1. Bi$_2$FeGd$_6$ (P-62m), (0001) surface plane: DFT-r2SCAN γ$_{surf}$ 1.03 J/m^2
2. Pt$_{12}$Si$_5$ (I4/m), (321) surface plane: DFT-r2SCAN (remark: perhaps lowered by a distortion) γ$_{surf}$ 1.41 J/m^2
3. ScRbTe$_2$ (R-3m), (10-11) surface plane: DFT-r2SCAN γ$_{surf}$ 0.33 J/m^2
4. Ag$_3$KTe$_2$ (C2/m), (001) surface plane: r2SCAN+rVV10 γ$_{surf}$ 0.31 J/m^2
5. SiSe (Pnma), (011) surface plane: r2SCAN+rVV10 γ$_{surf}$ 0.18 J/m^2
6. AlMg$_2$SbN$_4$ (Pmn2$_1$), (010) surface plane: DFT-r2SCAN γ$_{surf}$ 1.36 J/m^2
7. VY$_3$O$_6$ (Cmc2$_1$), (100) surface plane: DFT-r2SCAN γ$_{surf}$ 1.28 J/m^2
8. AuCs$_3$O (P6$_3$/mmc), (21-30) surface plane: r2SCAN+rVV10 (remark: perhaps lowered by a distortion) γ$_{surf}$ 0.22 J/m^2
9. Pd$_7$Mn$_3$ (Cmmm), (010) surface plane: r2SCAN+rVV10 γ$_{surf}$ 2.08 J/m^2
10. ZnAgMg$_4$ (I422), (321) surface plane: DFT-r2SCAN γ$_{surf}$ 0.87 J/m^2
11. GaHfCu$_2$ (P6$_3$/mmc), (10-10) surface plane: DFT-PBEsol γ$_{surf}$ 2.02 J/m^2
12. RhMg$_2$Sc$_2$ (I4/mmm), (001) surface plane: DFT-r2SCAN γ$_{surf}$ 0.80 J/m^2
13. chalcopyrite AlAgS$_2$ (I-42d), (101) surface plane: r2SCAN+rVV10 γ$_{surf}$ 0.68 J/m^2
14. HgNdCsTe$_3$ (Cmcm), (041) surface plane: r2SCAN+rVV10 γ$_{surf}$ 0.37 J/m^2
15. PtSc$_2$Ge (Amm2), (001) surface plane: DFT-r2SCAN γ$_{surf}$ 1.15 J/m^2
16. α-Al$_2$SrO$_4$, (011) surface plane: DFT-r2SCAN γ$_{surf}$ 1.49 J/m^2
17. Al$_4$YLa (F-43m), (311) surface plane: DFT-r2SCAN γ$_{surf}$ 1.22 J/m^2
18. Ti5Ru (C2/m), (40-1) surface: DFT-r2SCAN γ$_{surf}$ 2.20 J/m^2
19. SrSCl (C2/m), (20-1) surface: r2SCAN+U γ$_{surf}$ 0.09 J/m^2
20. GaTi4N3 (P63/mmc), (10-10) surface: DFT-r2SCAN γ$_{surf}$ 1.97 J/m^2
21. Ni$_7$Mn$_3$Ge$_2$ (I4/mmm), (118) surface plane: DFT-r2SCAN γ$_{surf}$ 1.76 J/m^2
22. ZnCd$_2$Se$_2$S (Cmc2$_1$), (100) surface plane: r2SCAN+rVV10 γ$_{surf}$ 0.48 J/m^2
23. BiLuSrBaO$_6$ (F-43m), (100) surface plane: DFT-r2SCAN (remark: perhaps lowered by a distortion) γ$_{surf}$ 1.07 J/m^2
24. Rh$_3$CaGe$_7$ (R-3c), (10-10) surface plane: r2SCAN+rVV10 γ$_{surf}$ 1.45 J/m^2